Simulation summary

With HSE06, on the structure from r2SCAN, of the electrons alone, at long wavelengths, we obtain for GdBiFe2O6 (Pmc2_1) a HSE06 birefringence of 0.045 and a n_HSE06 of 2.439.
Calculations on SbP (Cmc2_1) with HSE06, on the structure from r2SCAN+D4, of the electrons alone, at long wavelengths yield a HSE06 birefringence of 0.607 and a n_HSE06 of 3.988.
Calculations on KGa2(N3)N2 (Cmc2_1) with HSE06, on the structure from r2SCAN, of the electrons alone, at long wavelengths yield a HSE06 birefringence of 0.065 and a n_HSE06 of 1.908.
With HSE06, on the structure from r2SCAN+rVV10, of the electrons alone, at long wavelengths, we obtain for OsPS (P21/c) a HSE06 birefringence of 0.115 and a n_HSE06 of 3.685.
With HSE06, on the structure from r2SCAN, of the electrons alone, at long wavelengths, we obtain for GaN (I432) a HSE06 birefringence of 0.000 and a n_HSE06 of 1.941. Measurements on GaN (hexagonal, P63mc) find a refractive index of 2.33 (at 1240 nm, at 1 eV).
With HSE06, on the structure from r2SCAN, of the electrons alone, at long wavelengths, we obtain for Gd2Mo3O12 (C2/c) a HSE06 birefringence of 0.049 and a n_HSE06 of 1.970. Measurements on Gd2Mo3O12 (phase not stated) find a refractive index of 1.8549 (at 532.1 nm, middle principal value).
Calculations on Ca3MgGeN4 (Pnna) with HSE06, on the structure from r2SCAN, of the electrons alone, at long wavelengths yield a HSE06 birefringence of 0.042 and a n_HSE06 of 2.220.
Calculations on LiTaO3 (Pnna) with HSE06, on the structure from r2SCAN, of the electrons alone, at long wavelengths yield a HSE06 birefringence of 0.175 and a n_HSE06 of 1.994. Experimentally, LiTaO3 (R3c) has a size of the birefringence of 0.002 (stoichiometric, negative sign) and a refractive index of 2.176 (single crystal, n0).
Calculations on Nb2MoO8 (P21/c) with HSE06, on the structure from r2SCAN+rVV10, of the electrons alone, at long wavelengths yield a HSE06 birefringence of 0.250 and a n_HSE06 of 2.576.